Simulation summary

Within ωB97M-V/SMD//B3LYP-D4, the cleavage of the Al–O bond of the aluminum silicate cluster model Al(OH)$_2$(H$_2$O)-OSi(OH)$_3$ by OH⁻ in water (3 additional explicit water molecules, 1 M etchant, hydrolysis) (remark: this method missed its lab check; the change with temperature is unreliable; the metal has fewer neighbors than in many solids, so may react far more easily than its film; the metal may hold too few waters; ωB97M-V's barriers on metals are below measured ones; forms with a further bridge, which can be much lower, were left out) is found to have a free energy of activation ΔG$_{act}$ (80 °C, max. rise from reactants or any prior minimum) of 52.9 kJ/mol and a log10 of the Eyring rate constant per bond (s⁻¹) at 80 °C and 1 M etchant of 5.0.

Within ωB97M-V/SMD//B3LYP-D4, the aqueous Zr(OH)$_3$-OZr(OH)$_3$ + HF reaction (Zr–O cleavage, ZrO$_2$ cluster model) (2 additional explicit waters, etchant concentration 1 mol/L, via initial coordination of the entering group to the metal) (remark: this method missed its lab check; the change with temperature is unreliable; the metal has fewer neighbors than in many solids, so may react far more easily than its film; the metal may hold too few waters; ωB97M-V's barriers on metals are below measured ones; forms with a further bridge, which can be much lower, were left out) is found to have a free energy of activation ΔG$_{act}$ (80 °C, max. rise from reactants or any prior minimum) of 57.4 kJ/mol and a log10 of the Eyring rate constant per bond (s⁻¹) at 80 °C and 1 M etchant of 4.4.

the Si(SiH$_3$)$_3$-H + H$_2$O$_2$ reaction (aqueous Si-H oxidation, cluster model of Si) (one-step oxidation, [etchant] = 1 M, 3 extra explicit H2O) was studied in ωB97M-V/SMD//B3LYP-D4 (remark: this method missed its lab check; the change with temperature is unreliable), where its free energy of activation ΔG$_{act}$ (80 °C, max. rise from reactants or any prior minimum) equals 157.0 kJ/mol and its log10 of the Eyring rate constant per bond (s⁻¹) at 80 °C and 1 M etchant equals -10.4.

H$_3$PO$_4$-mediated Si–N bond cleavage in the SiF$_3$-NHSiH$_3$ cluster model of SiN_x in water (extra explicit waters: 6, etchant: 1 M, mechanism: associative) was studied in ωB97M-V/SMD//B3LYP-D4 (remark: this method missed its lab check; the change with temperature is unreliable; ωB97M-V's Si-N barriers are far below those from measured etch rates), where its free energy of activation ΔG$_{act}$ (80 °C, max. rise from reactants or any prior minimum) equals 45.1 kJ/mol, its log10 of the Eyring rate constant per bond (s⁻¹) at 80 °C and 1 M etchant equals 6.2, its free energy of activation ΔG$_{act}$ (160 °C, max. rise from reactants or any prior minimum) equals 59.9 kJ/mol and its log10 of the Eyring rate constant per bond (s⁻¹) at 160 °C and 1 M etchant equals 5.7.

the aqueous cleavage of the Si-Cl bond of Si(SiH3)3-Cl (a cluster model of silicon after a halogen's etch) by OH⁻ (4 further explicit waters, etchant at 1 mol/L, associative path) was studied in ωB97M-V/SMD//B3LYP-D4 (remark: this method missed its lab check; the change with temperature is unreliable; rough, as its top isn't a saddle), where its free energy of activation ΔG$_{act}$ (80 °C, max. rise from reactants or any prior minimum) equals 39.1 kJ/mol and its log10 of the Eyring rate constant per bond (s⁻¹) at 80 °C and 1 M etchant equals 7.1.

rupture of the B-O bond in the BSG cluster model B(OH)F-OSi(OH)$_3$ by HF with H$_3$PO$_4$ (aq) (microsolvated by 3 additional H2O, c(preassociated etchant) = 1 mol/L, associative path) was studied in ωB97M-V/SMD//B3LYP-D4 (remark: this method missed its lab check; the change with temperature is unreliable; rough, as its top isn't a saddle), where its free energy of activation ΔG$_{act}$ (80 °C, max. rise from reactants or any prior minimum) equals 46.9 kJ/mol, its per-bond log10 TST rate (rate in s⁻¹) for 1 M preassociated etchant at T = 80 °C equals 5.9, its free energy of activation ΔG$_{act}$ (160 °C, max. rise from reactants or any prior minimum) equals 63.8 kJ/mol and its per-bond log10 TST rate (rate in s⁻¹) for 1 M preassociated etchant at T = 160 °C equals 5.3.

Within ωB97M-V/SMD//B3LYP-D4, the aqueous oxidation of the Si-Si bond of SiH(OH)-SiH2 in the ring SiH(OH)(SiH2)5 (a cluster model of amorphous silicon) by peracetic acid (stepwise oxidation mechanism, 3 additional explicit waters, etchant concentration 1 mol/L) (remark: this method missed its lab check; the change with temperature is unreliable) is found to have a free energy of activation ΔG$_{act}$ (80 °C, max. rise from reactants or any prior minimum) of 88.9 kJ/mol and a log10 of the Eyring rate constant per bond (s⁻¹) at 80 °C and 1 M etchant of -0.3.

Zr–N bond breaking by acid (H$_3$O⁺) hydrolysis at an oxidized zirconium nitride surface in water (cluster model: ZrF$_3$-NH$_2$) (3 additional explicit water molecules, 1 M etchant, hydrolysis) was studied in ωB97M-V/SMD//B3LYP-D4 (remark: this method missed its lab check; the change with temperature is unreliable; the metal has fewer neighbors than in many solids, so may react far more easily than its film; the metal may hold too few waters; ωB97M-V's barriers on metals are below measured ones), where its free energy of activation ΔG$_{act}$ (80 °C, max. rise from reactants or any prior minimum) equals 42.1 kJ/mol, its log10 of the Eyring rate constant per bond (s⁻¹) at 80 °C and 1 M etchant equals 6.6, its free energy of activation ΔG$_{act}$ (160 °C, max. rise from reactants or any prior minimum) equals 41.5 kJ/mol and its log10 of the Eyring rate constant per bond (s⁻¹) at 160 °C and 1 M etchant equals 7.9.

the aqueous cleavage of the Si-O bond of Si(OH)3-OPO(OH)2 (a cluster model of phosphosilicate glass) by HF with H3PO4 (microsolvated by 3 additional H2O, c(preassociated etchant) = 1 mol/L, associative path) was studied in ωB97M-V/SMD//B3LYP-D4 (remark: this method missed its lab check; the change with temperature is unreliable), where its free energy of activation ΔG$_{act}$ (80 °C, max. rise from reactants or any prior minimum) equals 51.8 kJ/mol, its per-bond log10 TST rate (rate in s⁻¹) for 1 M preassociated etchant at T = 80 °C equals 5.2, its free energy of activation ΔG$_{act}$ (160 °C, max. rise from reactants or any prior minimum) equals 72.0 kJ/mol and its per-bond log10 TST rate (rate in s⁻¹) for 1 M preassociated etchant at T = 160 °C equals 4.3.

the cleavage of the Si–Br bond in the Si(SiH$_3$)$_3$–Br cluster model of halogen-etched silicon by OH⁻ in aqueous solution (etchant at 1 mol/L, no additional explicit waters, direct adduct-free path) was studied in ωB97M-V/SMD//B3LYP-D4 (remark: this method missed its lab check; the change with temperature is unreliable; rough, as its top isn't a saddle; with so few waters the barrier may be far off), where its free energy of activation ΔG$_{act}$ (80 °C, max. rise from reactants or any prior minimum) equals 24.1 kJ/mol and its log10 of the Eyring rate constant per bond (s⁻¹) at 80 °C and 1 M etchant equals 9.3.

neutral aqueous hydrolysis of SiF$_3$–OSiH$_3$ (a cluster mimicking SiO$_2$) at the Si–O bond (in neat water with 6 additional explicit waters, associative route) was studied in ωB97M-V/SMD//B3LYP-D4 (remark: this method missed its lab check; the change with temperature is unreliable; rough, as its top isn't a saddle), where its activation free energy at 80 °C (largest rise from the reactants or any earlier minimum, on or off the pathway) equals 35.8 kJ/mol, its base-10 logarithm of the per-bond Eyring rate (s⁻¹) in neat water at 80 °C equals 7.6, its activation free energy at 160 °C (largest rise from the reactants or any earlier minimum, on or off the pathway) equals 49.8 kJ/mol and its base-10 logarithm of the per-bond Eyring rate (s⁻¹) in neat water at 160 °C equals 7.0.

Within ωB97M-V/SMD//B3LYP-D4, the water-phase oxidation of Ge-H in the germanium model cluster GeH$_2$(GeH$_3$)-H by H$_2$O$_2$ with HF (extra explicit H2O: 3, etchant: 1 M and preassociated, oxidation: single-step) (remark: this method missed its lab check; the change with temperature is unreliable; B3LYP-D4 and ωB97M-V disagree, so the saddle may be misplaced; probably too high, as this functional overestimates saddles with a long O-O bond; ωB97M-V's barriers for Ge and SiGe are far above those from measured etch rates) is found to have a free energy of activation ΔG$_{act}$ (80 °C, max. rise from reactants or any prior minimum) of 161.1 kJ/mol and a per-bond log10 TST rate (rate in s⁻¹) for 1 M preassociated etchant at T = 80 °C of -11.0.

Within ωB97M-V/SMD//B3LYP-D4, the aqueous cleavage of the Si-Ge bond of Si(GeH3)3-GeH3 (a cluster model of SiGe) by water (helped by NH3) (3 further explicit waters, etchant at 1 mol/L, associative path) (remark: this method missed its lab check; the change with temperature is unreliable; ωB97M-V's barriers for Ge and SiGe are far above those from measured etch rates) is found to have a free energy of activation ΔG$_{act}$ (80 °C, max. rise from reactants or any prior minimum) of 101.1 kJ/mol and a log10 of the Eyring rate constant per bond (s⁻¹) at 80 °C and 1 M etchant of -2.1.

the aqueous cleavage of the Si-Si bond of Si(OH)3-SiH2SiH3 (a cluster model of silicon) by F⁻ (3 further explicit waters, etchant at 1 mol/L, associative path) was studied in ωB97M-V/SMD//B3LYP-D4 (remark: this method missed its lab check; the change with temperature is unreliable), where its free energy of activation ΔG$_{act}$ (80 °C, max. rise from reactants or any prior minimum) equals 51.4 kJ/mol and its log10 of the Eyring rate constant per bond (s⁻¹) at 80 °C and 1 M etchant equals 5.3.